When vacancy-mediated migration of cobalt in cubic Al (Fm-3m, #225) (substitutional on the Al site, paired with V_Al) is calculated with r²SCAN, the Co magnetic moment at the saddle point is 1.43 μ_B, the defect relaxation volume in the saddle-point configuration is -7.2 Å3 and the shortest Co–Al separation in the transition-state geometry is 2.46 Å.
We ran RPBE on rescaled PBEsol geometries on the solute Co on the (111) surface of Ir (Fm-3m) (unreconstructed, with the B step (close-packed, with a triangular microfacet), on the vicinal (332) surface with terraces 12.5 Å wide, one Co per 8.1 Å of step, with Co attached to the step as an adatom) and found that its local magnetic moment on Co is 2.0 μ_B.
When Co_Rh at the (110) APB in cubic RhAl (Pm-3m, #221) (shift vector 1/2[1-11], laterally offset from the ideal fault structure) is calculated with r²SCAN, the magnetic moment of Co at the site nearest the fault plane is 1.08 μ_B and the μ(Co) far from the fault is 1.12 μ_B.